DFT results

| crystal | space group | system | theory | result |
|---|---|---|---|---|
| Ca3Ni7Si2 | R-3m, no. 166 | - | MACE-MPA-0 (machine-learned potential) | bulk modulus 88 GPa |
| Ba2OHI | - | (100) surface slab, ~12 Å thick, indexed on the ordered crystal's axes | PBEsol | lattice constant a 4.295 Å; lattice constant b 10.50 Å; height between the outermost atoms 9.840 Å |
| Rb3TaSe2Po2 | Fmm2, no. 42 | (110) surface, d_slab = 12.7 Å | HSE12 | calculated band gap 2.51 eV |
| TiNb3Co8Al4 | Pm-3m, no. 221 | - | PBEsol | calculated band gap 0.00 eV |
| VMoMn4 | F-43m, no. 216 | - | LDA | density of states within about 0.4 eV of the Fermi level 1.440 states/eV per atom |
| Zr2BN | Cmcm | (001) surface, 4.8 Å film | HSE06 | work function 3.29 eV |
| Mg4Au2Zn | R-3m, no. 166 | - | PBEsol | density of states within about 0.4 eV of the Fermi level 0.285 states/eV per atom |
| IrNi3Si4 | R3, no. 146 | V_{Ni}^{×}, periodic cell with 32 atoms | PBEsol | density of states within about 0.4 eV of the Fermi level 0.314 states/eV per atom |